Ga-on-As substitution close to the Al2O3/In0.5Ga0.5As(001) interface, In0.5Ga0.5As cation-terminated (depth 2.6 Å into In0.5Ga0.5As from interface 1 (top cation-terminated In0.5Ga0.5As(001)/Al2O3 interface), bonded to 2 Ga and 2 In) was studied in HSE06 (remark: one site in one model; one charge is only metastable; includes a wider rearrangement of the stack; not converged with the cell's size; its depth differs with its charge; this method missed its lab check; includes rebonding), where its vertical level above valence band of In0.5Ga0.5As (charge +2 to +1) equals 1.08 eV, its relaxation energy after the vertical transition (charge +2 to +1) equals 0.49 eV, its vertical level above valence band of In0.5Ga0.5As (charge +1 to +2) equals 0.15 eV, its relaxation energy after the vertical transition (charge +1 to +2) equals 0.44 eV and its mass-weighted displacement ΔQ between the charge states (+2/+1) equals 6.3 amu^½ Å. The W(Hf)-Sr(Hf) associate in ordered Hf0.5Zr0.5O2 (Pc) (polar orthorhombic phase, Hf and Zr in alternate (001) planes, charge +1, spin 1/2, about C1 symmetry, nucleus: Zr with 7 O at 2.03 to 2.29 Å, 4.02 Å from the atom with the most spin) was studied in HSE06 (remark: this charge is never the stable one; the isotropic part is numerically unsure by about 3 MHz; the isotropic part lacks core polarization), where its principal ⁹¹Zr hyperfine value (smallest in size) equals -10.8 MHz, its principal ⁹¹Zr hyperfine value (middle in size) equals -11.0 MHz and its principal ⁹¹Zr hyperfine value (largest in size) equals -26.0 MHz. A W(i) center in ordered Mg0.25Zn0.75Se (P-43m) (alloy with ordered site occupancies) was studied in r2SCAN with HSE06 band edges (remark: a lower state may be missing), where its zero phonon line (hole capture at charge +1) equals 1.61 eV, its relaxation energy (hole capture at charge +1) equals 0.35 eV, its mean phonon energy (hole capture at charge +1) equals 23 meV, its lower bound on the Huang Rhys factor (hole capture at charge +1) equals 14.9, its classical barrier to nonradiative capture (hole capture at charge +1) equals 1.14 eV and its emission width at 300 K (hole capture at charge +1) equals 0.33 eV. A Zn atom (bonded to 4 O at 1.94 to 2.20 Å) in amorphous InGaZnO_x (In/Ga/Zn molar ratio 1/1/2) (quenched structure 7, no defects) was studied in r2SCAN with semicore states (remark: such values missed their lab check; a learned potential made the glass), where its quadrupole coupling C_Q of ⁶⁷Zn equals 31.4 MHz. Within HSE06, a C atom (bonded to 2 H at 1.09 Å and 2 Si at 1.93 to 1.97 Å; bonded to the added H; 1.3 Å into the amorphous SiO2 from the interface at the Si face (0001) of 4H-SiC) at interstitial H (charge 0; spin moment 1 μB; 1.5 Å into the amorphous SiO2 from the interface at the Si face (0001) of 4H-SiC) in a stack of nitrided SiO2 on the polar faces of 4H-SiC (remark: one small model of the interface; includes a wider rearrangement of the stack; atoms move off their sites) is found to have an intrinsic-atomic-orbital (IAO) charge of C (ground state) of -0.90 e. polar orthorhombic (Pca21) ZrO2 with La on 3.12% of the cation sites, Sc on 3.12% of the cation sites and compensating vacancies on 1.56% of the O sites (stress-free, one quasi-random Zr30LaScO63 cell, single domain, axis 1 the long one and 3 along the polarization as counted from fluorite) was studied in r²SCAN (remark: not checked against measurements), where its piezoelectric constant e33 equals -1.45 C/m², its piezoelectric constant e31 equals -1.77 C/m², its piezoelectric constant e32 equals -1.99 C/m², its piezoelectric constant e15 equals -0.30 C/m² and its piezoelectric constant e24 equals 0.65 C/m². Within HSE06, a Sr(W) center in tungstic oxide (P21/c) (chemical potentials referenced to the elemental phases) (remark: a hybrid suits this metal reservoir poorly; not checked against measurements) is found to have a formation energy with Fermi level at valence band top (charge -4) of 13.46 eV. Within RPBE//rev-vdW-DF2, the reaction TaI* → Ta* + I* on Al-terminated Al3Ta(110) precovered with 17.2 Al per nm² (1.4 nm² cell) (remark: this method puts whole depositions too far uphill; the surface itself rearranges; an adsorbed state may be short-lived) is found to have a reaction energy (each species adsorbed separately) of 0.91 eV. Within RPBE on r2SCAN geometries, Fe diffusing interstitially in hafnium diboride (P6/mmm) (remark: not checked against measurements; may not be converged with the cell's size; a moment differs between the k-meshes; a structure wasn't relaxed in its final electronic state) is found to have a solution energy at the highest saddle (against bulk Fe) of 8.98 eV. The H(i)-Be(Ga) associate in CuAu-I ordered In0.5Ga0.5As (P-4m2) (In and Ga in alternate (001) planes (the real alloy is mostly random), charge 0, atom: Be with 3 As at 2.22 to 2.25 Å, part of the defect) was studied in PBEsol ΔSCF on r2SCAN geometries (remark: such values missed their lab check, which had only other elements; one k-point can split like atoms by about 0.3 eV), where its core-level Be 1s binding-energy shift (relative to Be on Ga's site at charge -1) equals 0.53 eV. The etch step (*Ge)2(*GeH)Ge(SH) + HCl(g) → (*Ge)2(*GeH)GeCl + H2S(g) (HCl replacing SH) on Ge(100)-(2×1), with one SH and one H on each dimer, and every SH on the same side of the row (at the Ge that starts bonded to S at 2.27, Ge at 2.45, Ge at 2.46 and Ge at 2.51 Å, whose 2.27 Å bond breaks, 1.28 nm² cell) was studied in transition-state theory on HSE06-D3(BJ)//r2SCAN+rVV10 with a CCSD(T) cluster correction (remark: r2SCAN+rVV10 missed its lab check on barriers), where its log10 of the rate of crossing the barrier in s⁻¹ (from the gas at 1 Torr, per free site, 25 °C) equals -10.1, its log10 of the rate of crossing the barrier in s⁻¹ (from the gas at 1 Torr, per free site, 250 °C) equals -4.7, its log10 of the rate of crossing the barrier in s⁻¹ (from the gas at 1 Torr, per free site, 600 °C) equals -1.8, its log10 of the rate constant of crossing the barrier in s⁻¹ (from the adsorbed state, 25 °C) equals -4.7, its log10 of the rate constant of crossing the barrier in s⁻¹ (from the adsorbed state, 250 °C) equals 2.5 and its log10 of the rate constant of crossing the barrier in s⁻¹ (from the adsorbed state, 600 °C) equals 6.4. Within r²SCAN, the polar orthorhombic Pca21 phase of Hf0.5Zr0.5O2 with sulfur on 1.56% of the anion sites (no applied stress, Hf16Zr16O63S quasirandom supercell (one configuration), homogeneous reversal via polar-spacer layer interchange) (remark: not checked against measurements; another path to the same state is lower) is found to have a switching barrier of 62.8 meV per formula unit. A Rh(Hf) center in monoclinic hafnium dioxide (P21/c) (charge -2, spin 1/2, about C1 symmetry, nucleus: O with 3 Hf at 2.08 to 2.14 Å, 2.54 Å from the atom with the most spin) was studied in HSE06, where its principal ¹⁷O hyperfine value (smallest in size) equals -32.8 MHz, its principal ¹⁷O hyperfine value (middle in size) equals -32.8 MHz, its principal ¹⁷O hyperfine value (largest in size) equals -47.1 MHz and its core-polarization part of the isotropic ¹⁷O hyperfine coupling equals 3.10 MHz. Phosphorus on the antimony sublattice at the Sb-core 90° Shockley partial dislocation in gallium(III) antimonide (F-43m) (Burgers vector 1/6⟨112⟩, line along ⟨110⟩, glide plane (111), core structure: glide set, with the double-period reconstruction, one defect per 17.3 Å of line) was studied in r²SCAN (remark: this method missed its lab check in Si), where its binding energy to the dislocation (positive if they attract, charge 0) equals 0.39 eV. A Zn atom (bonded to 4 O; 2.82 Å from the defect) at interstitial H (charge +1; as a hydroxyl; nearest metals Zn at 2.4 Å, Zn at 2.4 Å, Zn at 2.5 Å, Zn at 2.8 Å and Zn at 2.8 Å) in amorphous In-Zn-O with In:Zn = 1:5 was studied in HSE06 on r2SCAN geometries (remark: such values missed their lab check; a learned potential made the glass), where its quadrupole coupling C_Q of ⁶⁷Zn equals -17.0 MHz. Within HISS, Mg on Si's site next to Si on C's site in 4H-SiC (P63mc) (on the quasi-cubic site of C and the quasi-cubic site of Si, net spin 1 μB at charge -1 and 0 μB at charge -2) (remark: the pair isn't bound at some charges; this method missed its lab check) is found to have a transition level above valence band (-1/-2) of 2.72 eV and a transition level below conduction band (-1/-2) of 0.96 eV. Within RPBE//rev-vdW-DF2, the reaction ZrF4* + AlCl2* → AlCl2F* + ZrF3* on Al-terminated D023-ZrAl3(110) (remark: this method puts whole depositions too far uphill) is found to have a reaction energy (each species adsorbed separately) of 0.31 eV. Within HSE06 on r2SCAN geometries, a Zn atom (bonded to 4 O; 3.89 Å from the defect) at an O vacancy holding one H (charge -1; as H on metal; the missing O was bonded to 3 In and 1 Zn; nearest metals In at 1.6 Å, In at 2.0 Å, Zn at 2.1 Å, In at 2.7 Å and In at 3.4 Å) in amorphous InGaZnO_x (In/Ga/Zn molar ratio 5/1/3) (remark: such values missed their lab check; a learned potential made the glass; it may ionize in a larger cell; metals trap two of the electrons, and in HSE06 such forms are almost never as stable as charge +1) is found to have a quadrupole coupling C_Q of ⁶⁷Zn of 18.9 MHz. Within r2SCAN with a full core hole, a hydroxyl's O at interstitial H (charge +1) in amorphous-phase InGaZnO4 (remark: such values missed their lab check; a learned potential made the glass; some sites aren't minima in HSE06; some sites include a lasting rearrangement of the glass) is found to have a shift of the onset of the O K-edge absorption (relative to the same atom without the defect, mean over the 9 sites where it's bonded to 1 In and 1 Ga) of 1.87 eV and a shift of the onset of the O K-edge absorption (relative to the same atom without the defect, mean over the 12 sites where it's bonded to 1 In and 2 Zn) of 1.93 eV. Within RPBE on r2SCAN geometries, a Fe(Au) center in purple gold (Fm-3m) (remark: not checked against measurements) is found to have a solution energy (against bulk Fe and bulk Au) of 1.05 eV. a regular Ge-Ge bond with 2 added H atoms near the GeO2/Ge(001) interface (at a depth of 1.1 Å in the Ge from interface 1) was studied in HISS (remark: one site in one model; not checked against measurements), where its binding energy (positive if bound) relative to 2 free H atoms (charge 0 before and after) equals 4.16 eV, its binding energy (positive if bound) relative to 2 free H atoms (Fermi level at mid-gap of Ge) equals 4.16 eV and its binding energy (positive if bound) relative to 2 free H atoms (Fermi level at the CBM of Ge) equals 4.16 eV. Within PBEsol on HSE06 geometries, a Si dangling bond (backed by two Si and one Ge, a model of the Pb1 centre) (charge -1; 0.7 Å into the Si0.5Ge0.5 from the interface; nearest its centre are Si at 0.0 Å, Si at 2.3 Å and Si at 2.3 Å) in a stack of SiO2/Si0.5Ge0.5(001) stack with the Si0.5Ge0.5 coherently strained to silicon (remark: atoms' shifts narrowly missed their lab check; one small model of the interface; the alloy is an ordered stand-in) is found to have an initial-state Si 2p binding-energy shift caused by the defect (one atom 0.0 Å from the defect's centre) of -1.05 eV, an initial-state Si 2p binding-energy shift caused by the defect (mean over 2 atoms 2.3 Å from the defect's centre) of -0.48 eV, an initial-state Ge 2p binding-energy shift caused by the defect (one atom 2.4 Å from the defect's centre) of -0.50 eV, an initial-state O 1s binding-energy shift caused by the defect (one atom 3.2 Å from the defect's centre, the lower in value of 2 sorts there) of -0.53 eV, an initial-state O 1s binding-energy shift caused by the defect (one atom 3.2 Å from the defect's centre, the higher in value of 2 sorts there) of -0.41 eV and an initial-state O 1s binding-energy shift caused by the defect (one atom 3.3 Å from the defect's centre, the lower in value of 2 sorts there) of -0.48 eV. Within r²SCAN, a Fe(i) center in beta-trisilicon tetranitride (P63/m) (global-minimum configuration found for each charge state) (remark: the supercell may bias an open shell's anisotropy; not checked against measurements) is found to have a lowest principal value of the elastic dipole (positive if it expands the crystal) (charge +2, Fermi level at the valence band top) of 1.6 eV, a middle principal value of the elastic dipole (positive if it expands the crystal) (charge +2, Fermi level at the valence band top) of 3.5 eV and a highest principal value of the elastic dipole (positive if it expands the crystal) (charge +2, Fermi level at the valence band top) of 4.9 eV. An In atom (bonded to 6 O at 2.15 to 2.30 Å) in amorphous In-Zn-O with In:Zn = 2:1 (quenched structure 5, no defects) was studied in r2SCAN with semicore states (remark: such values missed their lab check, which had only other elements; a learned potential made the glass), where its quadrupole coupling C_Q of ¹¹⁵In equals 110 MHz.